DFT results

DFT (r2SCAN) gives the phosphorus interstitial (P(i)) in beta-YF3 (remark: this charge state isn't settled) a distance from the P atom to its nearest neighbour, Y (charge -5) of 2.67 Å.